Crystal & Space group & System & Functional & Remark & Result \\
\hline
Ru$_2$Si & Pnma & random vacancies on the Ru sublattice, concentration 9% on the ruthenium sublattice, 6.2 per 100 sites overall, frozen ions, orientationally averaged & LDA + Kubo-Greenwood on PBEsol geometries & not checked against measurements & residual resistivity 140 μΩ cm; residual resistivity per defect concentration 22 μΩ cm per % of sites \\
amorphous Si$_3$N$_4$ with surface densities of 4.3 NH$_2$ and 4.3 NH per nm² & - & reaction N-H* + MoCp2H2 → N-MoH(C5H5)2* + H2 (MoCp2H2 = bis(cyclopentadienyl)dihydridomolybdenum), lateral cell area: 1.16 nm² & rev-vdW-DF2//r2SCAN+rVV10 & not checked against measurements; its edge-sharing tetrahedra may be unusually reactive; one patch of a glass that a learned potential made; the slab has a lower form & reaction energy (from the separated reactants to the adsorbed products) 0.05 eV; reaction energy (from the separated reactants to the separated products) 0.16 eV; reaction energy (from the separated reactants to the separated products, with the surface annealed) -0.05 eV; desorption energy of the gaseous product 0.11 eV \\
the aqueous cleavage of the Si-N bond of Si(OH)3-N(CH3)2 (a cluster model of SiCN) by F⁻ & - & 3 further explicit waters, etchant at 1 mol/L, associative path & r2SCAN-D4/SMD//B3LYP-D4 & this method missed its lab check; the change with temperature is unreliable; ωB97M-V's Si-N barriers are far below those from measured etch rates & log10 of the Eyring rate per bond in s⁻¹ (80 °C, 1 mol/L of etchant) 5.3 \\
Mo & Im$\bar{3}$m & - & PBEsol on rescaled r2SCAN geometries & not checked against measurements & bulk ballistic conductance per area at 300 K (along [1-21]) 1.28 ×10¹⁵ S/m² \\
third transition state in the aqueous cleavage of the B-O bond of B(OH)F-OSi(OH)3 (a cluster model of borosilicate glass) by water & - & 3 further explicit waters, in pure water, associative path; at this point: H transfer & B3LYP-D4/C-PCM & - & B-O distance (bond to the leaving group) 1.568 Å; magnitude of the imaginary frequency 496 cm-1 \\
bare (111)-oriented rhodium surface & - & O atom (in C4MoO4; bonded to C; O-C 1.17 Å) of reacted Mo(CO)6 (split into C4MoO4 (on Rh) and 2 × CO (on Rh)), areal coverage of 1.01 per square nanometer & PBEsol ΔSCF on r2SCAN+rVV10 geometries & its lab check passed, but had no case like this; other products may be lower & core-level O 1s binding energy (from the Fermi level, calibrated to one measured line) 531.03 eV \\
CsCl-type RuSi & Pm-3m & averaged over orientations, single crystal with fully diffuse surfaces & RPBE + a Boltzmann size-effect model & not checked against measurements; its bulk resistivity comes from a calculation that missed its lab check & thin-film resistivity at 295 K (5 nm thick) 18.7 μΩ cm; thin-film resistivity at 295 K (10 nm thick) 12.5 μΩ cm; thin-film resistivity at 295 K (20 nm thick) 8.92 μΩ cm; thin-film resistivity at 295 K (50 nm thick) 6.46 μΩ cm \\
initially bare MgO(100), after adsorbing 11.4 HF per nm² & - & reaction HF(g) → HF(surface, split or whole), 1.41 nm² cell & rev-vdW-DF2//r2SCAN+rVV10 & not checked against measurements; a rebuilt layer, which a real surface needn't reach & mean reaction energy (from zero up to this coverage) -1.58 eV; mean reaction energy (from 8.5 per nm² up to this coverage) -1.30 eV \\